(101̄) CrInBi₂O₆ surface (P2₁/c), 2 O termination above O, Bi₂InCr, O, 2 O and O by r²SCAN+U -> magnetization integrated within the sphere around each topmost Cr atom 2.33 Bohr magnetons
CaFe2(P2O7)2 (P-1), (112) surface, ending in O over O and O by r²SCAN+U -> magnetization integrated within the sphere around each topmost Fe atom 3.86 Bohr magnetons
PuTcB4 (Pbam), (010) surface, ending in 2 B over Pu by r²SCAN -> magnetization integrated within the sphere around each topmost Pu atom 4.42 Bohr magnetons
(101̄0) nickel cyanamide surface (P6₃/mmc), CN₂ termination above 2 Ni by r²SCAN -> magnetization integrated within the sphere around each topmost Ni atom 1.44 Bohr magnetons
CaV4O10 (Pmm2), (010) surface, ending in half a plane of O over VO by r²SCAN -> magnetization integrated within the sphere around each topmost V atom 0.17 Bohr magnetons
(001) iron monoboride surface (Cmcm), a half-occupied layer of FeB termination above FeB by r²SCAN -> magnetization integrated within the sphere around each topmost Fe atom 2.44 Bohr magnetons
(001) IrBa₂O₄ surface (I4/mmm), O termination above Ba by r²SCAN -> magnetization integrated within the sphere around each topmost Ir atom 0.35 Bohr magnetons
(0001) Nb₃MnSe₆ surface (P6₃22), a half-occupied layer of Mn termination above 3 Se by r²SCAN -> magnetization integrated within the sphere around each topmost Mn atom 4.08 Bohr magnetons
(101) β-VBaSi₂O₇ surface, O termination above O and V by r²SCAN+U -> magnetization integrated within the sphere around each topmost V atom 0.70 Bohr magnetons
(110) Co₄B₆O₁₃ surface (I4̄3m), a half-occupied layer of B termination above 2 O by r²SCAN+U -> magnetization integrated within the sphere around each topmost Co atom 2.51 Bohr magnetons
(112) Co₂YAsN surface (Cmcm), CoAs termination above YCo by r²SCAN -> magnetization integrated within the sphere around each topmost Co atom 1.49 Bohr magnetons
(110) Bi₂AlTi₄ surface (I4/mcm), a half-occupied layer of Bi termination above 2 Ti by r²SCAN -> magnetization integrated within the sphere around each topmost Ti atom 0.64 Bohr magnetons
(110) B2 NiMn surface, NiMn termination above NiMn by r²SCAN -> magnetization integrated within the sphere around each topmost Mn atom 3.92 Bohr magnetons, magnetization integrated within the sphere around each topmost Ni atom 0.77 Bohr magnetons
(001) orthoferrite TbFeO₃ surface, 2 O termination above O by r²SCAN+U (remark: 4f moments left out) -> magnetization integrated within the sphere around each topmost Fe atom 3.79 Bohr magnetons
ZrMnSi2 (Immm), (103) surface, ending in half a plane of ZrSi2 over half a plane of Mn, half a plane of ZrSi2 and 2 Si by r²SCAN -> magnetization integrated within the sphere around each topmost Mn atom 3.60 Bohr magnetons
(101̄1) Fe₆ScGe₆ surface (P6/mmm), a half-occupied layer of Sc termination above Ge by r²SCAN -> magnetization integrated within the sphere around each topmost Fe atom 2.69 Bohr magnetons